Simulation summary

r2SCAN+rVV10 run on clean Si(001)-2×1, band of the symmetric Ge-H stretch of GeH3 bonded to Si (one mode per cell) at the reacting site after the step GeH4(g) → GeH3* + H* (at the two atoms of one dimer (bare Si and bare Si)), 2.4 nm² cell (remark: the product may have lower forms) finished: harmonic vibrational frequency = 2119 cm⁻¹, anharmonic frequency (Morse estimate) = 2041 cm⁻¹, harmonic band position after H → D exchange = 1502 cm⁻¹
RPBE at r2SCAN's lattice run on monoclinic hafnium(IV) oxide, (N_O–Al_Hf) defect complex, charge +3, at a 3-fold site of O, C1 symmetry, local vibrational mode: the 2nd highest of 2, an asymmetric O-N-O stretch (remark: its lab check passed, but had no case like this) finished: harmonic frequency = 938 cm⁻¹
rev-vdW-DF2 run on α-cristobalite SiO2(101) slab bearing 4.9 single silanols (≡Si-OH) per square nanometer of surface, band of the Si-O stretch of O bonded to Ru and Si (one mode per cell) at the reacting site after the step O-H* + Ru(EtCp)(dmpd) → O-Ru(EtCp)* + Hdmpd (dmpd = 2,4-dimethylpentadienyl), 1.6 nm² supercell (remark: such values missed their lab check in r2SCAN+rVV10; the product may have lower forms) finished: harmonic vibrational frequency = 981 cm⁻¹
r2SCAN+rVV10 run on hydroxylated α-Al2O3(0001) (15.3 bridging OH/nm²), band of the bend of OH bonded to two Al (the higher in wavenumber of 2 such; one mode per cell) at the reacting site before the step O-H* + SiH3(NSi2H6) → O-SiH3* + disilazane, 1.4 nm² supercell (remark: such values missed their lab check in r2SCAN+rVV10) finished: harmonic vibrational frequency = 924 cm⁻¹, harmonic band position after H → D exchange = 699 cm⁻¹
DFT-HSE06 run on 2H-moly disulfide, (W_Mo–O_S) defect complex, 2H polytype, at the measured lattice, charge 0, Cs symmetry, local vibrational mode: the 3rd highest of 3 (remark: may lie within the host's longitudinal optical band) finished: harmonic frequency = 491 cm⁻¹
r2SCAN+rVV10 run on fully passivated Ge(100)-2×1 with one OH on each dimer atom along one side of the row and one H on each along the other, band of the bend of OH bonded to Ge (4 modes per cell) at the reacting site before the step O-H* + HfCl4 → O-HfCl3* + HCl, 1.3 nm² supercell finished: intensity-weighted centroid of the harmonic frequencies = 950 cm⁻¹, harmonic band position after H → D exchange = 702 cm⁻¹
RPBE at r2SCAN's lattice run on beta-trisilicon tetranitride in P6_3/m, No. 176, (H_i–Si_N) defect complex, charge 0, C1 but nearly Cs symmetry, local vibrational mode: the highest of 2, mainly a stretch of Si-H finished: harmonic frequency = 2240 cm⁻¹
PBEsol at r2SCAN's lattice run on zincblende cadmium(II) telluride in F-43m, No. 216, point defect H_i, charge -1, C2v symmetry, local vibrational mode: the highest of 3, an asymmetric Cd-H-Cd stretch finished: harmonic wavenumber for a supercell of 64 lattice sites with single-k-point sampling = 1135 cm⁻¹